Computed values

r²SCAN molecular dynamics predicts that the recoil ejection of Hf from the surface of rearranged form of bare monoclinic HfO2(001), then modified (O replaced by 2 Br: 0.9 per nm²) (kick along the outward normal to the Hf atom, which has 5 Hf-O and 1 Hf-Br bonds to the surface and lies 1.92 Å below the highest atom, 1.06 nm² cell at 0 K, one trajectory after a recoil of 14.96 eV, the departing fragment being the kicked atoms with any ligands that hung on them, less any that have broken away) (remark: may be off, as the trajectory didn't conserve energy well) has a kinetic energy of the departing fragment along the surface normal at t = 132.54 fs of 1.69 eV, a kinetic energy of the departing fragment along the surface normal at t = 175.61 fs of 0.94 eV, a kinetic energy of the departing fragment along the surface normal at t = 230.59 fs of 0.82 eV, a kinetic energy of the departing fragment along the surface normal at t = 283.27 fs of 0.87 eV and a kinetic energy of the departing fragment along the surface normal at t = 346.27 fs of 0.52 eV.